Formula, Symmetry, Case, Method, Remark, Result
Sc12MgCo5, Immm, (011) surface, r2SCAN, -, WF 3.59 eV
Al3GeW2, C2, -, r2SCAN, -, mass density 9.61 g/cm3; signed distance to the hull of all other phases (positive above) 57 meV per atom; E_coh per atom 5.18 eV/atom; DOS at the Fermi level 0.34 per eV per atom
BeCd3S4, I-42m, -, "the study of doping limits (r2SCAN, against HSE06's band edges)", -, CBM energy minus n-type Fermi-level pinning energy -0.34 eV
CaNb2O6, Pbcn, -, HSE06, -, calculated electronic band gap 5.34 eV
PrRh2Sn4, Pnma, -, r2SCAN, -, mass density 9.05 g/cm3; signed distance to the hull of all other phases (positive above) -14 meV per atom; DOS at the Fermi level 0.30 per eV per atom
Ga4Sb2SeSn, I-42m, silicon replacing antimony (Si_Sb), a hydrogen-like model (on r2SCAN+rVV10's band mass), a hydrogen-like estimate, "acceptor energy level E_A measured from the top of the valence band 0.02 eV; min(E_T − E_V, E_C − E_T) for the deepest defect level 0.02 eV"
SiTe4Zn2, I-42m, -, r2SCAN, -, V/N 30.5 Å^3/atom
AlPtZn2, P6_3/mmc, -, r2SCAN, -, bulk modulus K 137 GPa
Co3FeGa4, P4/mmm, (111) facet, r2SCAN, -, WF 4.66 eV
Sr5W3O14, Cc, (010) surface, r2SCAN, -, E_surf 0.78 J/m^2
delafossite CuO2Rh, -, -, r2SCAN, -, mass density 7.04 g/cm3; signed distance to the hull of all other phases (positive above) -36 meV per atom; E_coh per atom 4.56 eV/atom
O6PdV2, C2/c, "neutral oxygen monovacancy (v_O), O-rich", r2SCANh, -, E_form 3.50 eV
RuSiSr, P4/nmm, -, r2SCAN, -, magnetic moment 0.00 μB/atom
Bi3O12SbW2, P1, -, r2SCAN+U, -, degree of flatness of the equilibrium particle shape 1.013; area fraction of the dominant facet family in the Wulff shape 22 %
Cl7SeV3, P3m1, -, r2SCAN, -, shear elastic modulus 10 GPa; Young's modulus E 24 GPa
Cr8SnMo7F48, R-3, -, r2SCAN+U, -, shear elastic modulus 30 GPa; Young's modulus E 67 GPa
BiInTe2, R3m, -, PBEsol, -, magnetic moment 0.00 μB/atom
Ge2SSe, P2_1/m, -, r2SCAN, -, V/N 23.4 Å^3/atom
Bi6O12Te, R-3, -, r2SCAN, -, V/N 15.6 Å^3/atom
Hf4N21Y16, P1, non-spin-polarized, r2SCAN, -, V/N 14.1 Å^3/atom
CaAgGe, P-62m, (21-30) surface, r2SCAN, -, E_surf 0.94 J/m^2
BiSiTe3, P-31m, (0001) surface, r2SCAN+rVV10, -, E_surf 0.13 J/m^2
Ag3Ca3Zn8, Immm, "neutral zinc monovacancy (V_Zn), Zn-rich", r2SCAN+rVV10, -, E_form 0.93 eV
B2LaRh2, Fddd, -, r2SCAN, -, formation energy from the elements -0.76 eV/atom
O12TaY6, R-3, -, r2SCAN, -, V/N 13.5 Å^3/atom
Dy2Se3, Pnma, -, HSE06+D3, 4f levels left out, calculated electronic band gap 0.78 eV
B3InO6, C2, -, G0W0 with the Bethe-Salpeter equation (from r2SCAN), "estimated for the indirect exciton, with the direct one at 6.20 eV", calculated optical energy gap from BSE on top of G0W0 5.83 eV
LiRu6Ta5, Immm, (010) facet, r2SCAN, -, WF 3.91 eV
double perovskite Ca2FeO6W, -, -, r2SCANh, -, magnetic moment 0.00 μB/atom
Cu2RuZn5, I4/mmm, (110) facet, r2SCAN, -, E_surf 1.21 J/m^2
wurtz-stannite AgCd2GaS4, -, -, r2SCAN+rVV10, -, degree of flatness of the equilibrium particle shape 1; area fraction of the dominant facet family in the Wulff shape 43 %; surface energy weighted by Wulff facet area fractions 0.561 J/m^2; nanoparticle formation energy (size 5 nm) -0.596 eV/atom
Ti2TcOs, Fm-3m, (311) surface, r2SCAN+rVV10, -, WF 3.89 eV